First-principles data

When RuFeP4 (P2/m, No. 10) is calculated with MACE-MPA-0 (machine-learned potential), the bulk modulus K is 180 GPa.
We ran SevenNet-0 (machine-learned potential) on Mg4Mn3S6Se (R3m, No. 160) and found that its bulk modulus K is 52 GPa.
When LuTaN2 (P63/mmc, No. 194) is calculated with r²SCAN, the bulk modulus K is 273 GPa.
We ran PBEsol on K2NaTa3O9 (P-3m1, No. 164) and found that its bulk modulus K is 205 GPa.
We ran CHGNet 0.3.0 (machine-learned potential) on La2Hf2O7 (C2/m, No. 12) and found that its bulk modulus K is 100 GPa.
We ran r²SCAN on BeHg3S4 (P-43m, No. 215) and found that its bulk modulus K is 67 GPa.
When AgCd2AlTe4 (I-42m, No. 121) is calculated with PBEsol, the bulk modulus K is 45 GPa.
When ZnCdSb8 (P-1, No. 2) is calculated with PET-MAD-S 1.6 (machine-learned potential), the bulk modulus K is 29 GPa.
When MgAg2TiSe4 (I-4) is calculated with HSE06, the bulk modulus K is 48 GPa.
When BeAg2GeTe3S (P1, No. 1) is calculated with MACE-MPA-0 (machine-learned potential), the bulk modulus K is 43 GPa.
When Cs2CeCl6 (Fm-3m, No. 225) is calculated with PBEsol+U (remark: doubtful: the differences between the cells may be largely numerical noise or rounding), the bulk modulus K is 10 GPa.
When Ta4Mo (R-3m, No. 166) is calculated with WC, the bulk modulus K is 225 GPa.